DFT results

1. β-Si3N4(0001) with Si-H and NH surface densities of 6.0 and 6.0 nm⁻², reaction Si-H* + Ru(EtCp)2 → Si-Ru(EtCp)* + EtCpH (Ru(EtCp)2 = bis(ethylcyclopentadienyl)ruthenium), at a gas pressure of 10 Pa, in a 1.50 nm² simulation cell: transition-state theory on rev-vdW-DF2//r2SCAN+rVV10 (remark: this method missed its lab check on sticking probabilities) log10 of the net rate per site in s⁻¹ at 150 °C, ignoring competing reactions -23.8, log10 of the net rate per site in s⁻¹ at 250 °C, ignoring competing reactions -19.5, log10 of the net rate per site in s⁻¹ at 350 °C, ignoring competing reactions -16.5, log10 of the net rate per site in s⁻¹ at 450 °C, ignoring competing reactions -14.3
2. Ge(100)-(2×1), with one H on each dimer atom versus amorphous SiO2 with 4.1 OH per nm², initial uptake of (tert-butyl)phosphine with no inhibitor, precursor at 10 Pa: transition-state theory on optB88-vdW//r2SCAN+rVV10 (no better than guessing on published processes) (remark: r2SCAN+rVV10 missed its lab check on sticking probabilities; first steps on ideal surfaces, not a film's selectivity; one patch of a glass that a learned potential made; the limits are for a further step that takes 1 s or no time; the slab has a lower form; this approach missed its lab check on selectivity; uptake on SiO2 may be too low) lower bound of the common logarithm of the H-terminated Ge to SiO2 uptake-rate ratio at T = 400 °C 3.0, lower bound of the common logarithm of the H-terminated Ge to SiO2 uptake-rate ratio at T = 500 °C 2.7, lower bound of the common logarithm of the H-terminated Ge to SiO2 uptake-rate ratio at T = 600 °C 3.5, upper bound of log₁₀ of the uptake rate on hydrogen-terminated germanium relative to SiO2 at 400 °C 10.0, upper bound of log₁₀ of the uptake rate on hydrogen-terminated germanium relative to SiO2 at 500 °C 8.9, upper bound of log₁₀ of the uptake rate on hydrogen-terminated germanium relative to SiO2 at 600 °C 8.0
3. uncovered Ru(0001) versus amorphous SiO2 with a surface density of 4.1 F per nm², initial uptake of (1-ethyl-1,4-cyclohexadiene)(ethylbenzene)ruthenium with no inhibitor, precursor pressure at the surface 10 Pa: transition-state theory on optB88-vdW//r2SCAN+rVV10 (no better than guessing on published processes) (remark: r2SCAN+rVV10 missed its lab check on sticking probabilities; first steps on ideal surfaces, not a film's selectivity; one patch of a glass that a learned potential made; the slab has a lower form; this approach missed its lab check on selectivity; uptake on Ru(0001) may be too high; uptake on fluorinated SiO2 is rough) log10 of the uptake rate on Ru(0001) over that on fluorinated SiO2 at 150 °C 30.2, log10 of the uptake rate on Ru(0001) over that on fluorinated SiO2 at 250 °C 24.1, log10 of the uptake rate on Ru(0001) over that on fluorinated SiO2 at 350 °C 20.0
4. W native oxide, modeled as a-WO3 with 4.1 OH/nm², reaction O-[C5H13O2Si]* + HfCl4 → O-HfCl3* + [C5H13O2Si]Cl at a full inhibitor layer of trimethoxy(propyl)silane (bound by Si(nPr)(OMe)3 + H* → SiC5H13O2* + CH4O; 2.0 per nm²), less one molecule per cell,, at a gas pressure of 10 Pa, in a 1.46 nm² simulation cell: transition-state theory on rev-vdW-DF2//r2SCAN+rVV10 (remark: not checked against measurements; a higher saddle may lie on the way; an unconfirmed saddle; one patch of a glass that a learned potential made; the by-product is still bonded; with estimated vibrations) log10 of the net rate per site in s⁻¹ at 150 °C, ignoring competing reactions -16.7, log10 of the net rate per site in s⁻¹ at 250 °C, ignoring competing reactions -12.1, log10 of the net rate per site in s⁻¹ at 350 °C, ignoring competing reactions -10.3
5. a-Si2N2O surface with 1.7 NH2 nm⁻², 3.4 OH nm⁻² and 3.4 NH nm⁻², reaction Mo(PhEt)2 → Mo(PhEt)* + PhEt (Mo(PhEt)2 = bis(ethylbenzene)molybdenum), A = 1.18 nm² per cell: optB88-vdW//r2SCAN+rVV10 (remark: r2SCAN+rVV10 missed its lab check on barriers; a lower path may exist; a spin crossing wasn't calculated; a structure isn't fully relaxed; crowded by its periodic images; its edge-sharing tetrahedra may be unusually reactive; one patch of a glass that a learned potential made; the products lie above the transition state; the saddle may be that of another motion; the slab has a lower form) ΔE‡ (from the adsorbed state) 2.80 eV, TS energy relative to separated reactants 1.66 eV
6. hydroxylated monoclinic HfO2(-111), with 2.3 terminal OH and 2.3 bridging OH per nm², tricarbonyl(trimethylenemethane)ruthenium adsorbed on a full inhibitor layer of (dimethylamino)trimethylsilane (bound by SiMe3(NMe2) + H* → SiC3H9* + C2H7N; 3.1 per nm²), 1.31 nm² cell, gas at 10 Pa: transition-state theory on optB88-vdW//r2SCAN+rVV10 (remark: not checked against measurements; with estimated vibrations) log10(equilibrium coverage) of the molecularly adsorbed species at 250 °C, as a fraction of sites and with reactions neglected -9.2
7. hydroxylated monoclinic ZrO2(-111), with 4.5 bridging OH per nm², carrying the product of Mo(PhEt)2 → Mo(PhEt)* + PhEt, reaction Mo(PhEt)* + H2 → MoH(PhEt·H)*, A = 1.33 nm² per cell: HSE06-D3(BJ)//r2SCAN+rVV10 (remark: not checked against measurements; a lower path may exist; the precursor's own reaction is doubtful) TS energy relative to separated reactants 0.26 eV
8. pristine Rh(111), MoCl5 adsorbed on a full inhibitor layer of butanethiol (bound by BuSH → C4H9S* + ½ H2; 7.0 per nm²), at a gas pressure of 10 Pa, in a 0.99 nm² simulation cell: transition-state theory on optB88-vdW//r2SCAN+rVV10 (remark: not checked against measurements; its electronic state is in doubt; r2SCAN+rVV10's magnetism here may be an artefact; the adsorbed precursor is ionized, so this holds only at about one per cell; with estimated vibrations) log10(equilibrium coverage) of the molecularly adsorbed species at 400 °C, as a fraction of sites and with reactions neglected -5.6
9. pristine W(110), reaction HfI4 → HfI3* + I* at a full inhibitor layer of butanethiol (bound by BuSH → C4H9S* + ½ H2; 6.1 per nm²), less one molecule per cell,, A = 1.48 nm² per cell: r2SCAN+rVV10 (remark: the inhibitors move aside, over an unknown barrier; the reference layer relaxed to a lower form) dTS(Hf–I), reacting atoms 3.91 Å, dTS(Hf–W), reacting atoms 2.78 Å, dTS(I–W), reacting atoms 2.73 Å
10. amorphous SiO2 with 4.1 OH per nm², reaction Mo(CO)6 → Mo(CO)5* + CO at a full inhibitor layer of (dimethylamino)dimethyl(octyl)silane (bound by SiMe2(nOct)(NMe2) + H* → SiC10H23* + C2H7N; 2.8 per nm²), less one molecule per cell,, 1.45 nm² cell, gas at 10 Pa: transition-state theory on HSE06-D3(BJ)//r2SCAN+rVV10 (remark: not checked against measurements; one patch of a glass that a learned potential made; the reference layer relaxed to a lower form; the slab has a lower form; with estimated vibrations) log10 of the net rate per site in s⁻¹ at 150 °C, ignoring competing reactions -12.9, log10 of the net rate per site in s⁻¹ at 250 °C, ignoring competing reactions -10.5, log10 of the net rate per site in s⁻¹ at 350 °C, ignoring competing reactions -8.9
11. clean (110) surface of NiAl, reaction Hf(OtBu)4 → C16H35HfO4* + H* (by C-H scission; Hf(OtBu)4 = tetrakis(tert-butoxo)hafnium), A = 0.92 nm² per cell: optB88-vdW//r2SCAN+rVV10 (remark: not checked against measurements) reaction energy before product desorption, relative to the separated reactants -1.27 eV
12. Si(100)-(2×1), with one H on each dimer atom, carrying the product of Si-H* + MoO2Cl2 → Si-MoO2Cl* + HCl (with one of its O inserted into a bond of the surface), reaction MoOCl(μ-O)* + H2 → MoHCl(OH)(μ-O)*, 1.18 nm² cell, gas at 10 Pa: transition-state theory on optB88-vdW//r2SCAN+rVV10 (remark: not checked against measurements; a barrierless path may exist; a spin crossing wasn't calculated; its electronic state is in doubt; the path runs on past a lower product; the path was followed in a higher electronic state; the precursor's own reaction is doubtful) base-10 logarithm of the reverse rate coefficient in s⁻¹ at 250 °C 3.5
13. pristine Co(0001), MoO2Cl2 adsorbed on a full inhibitor layer of butylphosphonic acid (bound by BuPO3H2 → PC4H10O3* + ½ H2; 5.4 per nm²), less one molecule per cell,, A = 1.47 nm² per cell: optB88-vdW//r2SCAN+rVV10 (remark: not checked against measurements; it binds more strongly between the inhibitors) non-dissociative adsorption energy (negative if bound) -0.91 eV
14. pristine Mo(110), reaction C9H13O3Si* + H2 → SiPh(OMe)3 + H* at a full inhibitor layer of trimethoxy(phenyl)silane (bound by SiPh(OMe)3 → SiC9H13O3* + ½ H2; 1.3 per nm²), A = 1.54 nm² per cell: rev-vdW-DF2//r2SCAN+rVV10 (remark: r2SCAN+rVV10 missed its lab check on layers' densities and losses) reaction energy before product desorption, relative to the separated reactants -0.85 eV, ΔEr for non-interacting reactants going to non-interacting products 2.85 eV, ΔE_des (gaseous product) 3.70 eV
15. pristine Ru(0001), reaction HfCp2Me2 → C12H15Hf* + H* (by C-H scission; HfCp2Me2 = bis(cyclopentadienyl)dimethylhafnium) at a full inhibitor layer of bis(dimethylamino)dimethylsilane (bound by SiMe2(NMe2)2 → SiC6H17N2* + ½ H2; 1.9 per nm²), less one molecule per cell,, at a gas pressure of 10 Pa, in a 1.57 nm² simulation cell: transition-state theory on r2SCAN+rVV10 (remark: not checked against measurements; assumes that the H is carried off; with estimated vibrations) log10 of the net rate per site in s⁻¹ at 150 °C, ignoring competing reactions 4.1, log10 of the net rate per site in s⁻¹ at 250 °C, ignoring competing reactions 4.1, log10 of the net rate per site in s⁻¹ at 350 °C, ignoring competing reactions 4.1
16. wurtzite-type CoO(0001) surface with a bridging OH coverage of 5.7 nm⁻² (model of the native oxide of Co), MoO2Cl2 adsorbed on a full inhibitor layer of butylphosphonic acid (bound by BuPO3H2 → PC4H10O3* + H*; 2.8 per nm²), at a gas pressure of 10 Pa, in a 1.40 nm² simulation cell: transition-state theory on optB88-vdW//r2SCAN+rVV10 (remark: not checked against measurements; this method nearly closes the oxide's gap; with estimated vibrations) log10(equilibrium coverage) of the molecularly adsorbed species at 400 °C, as a fraction of sites and with reactions neglected -5.4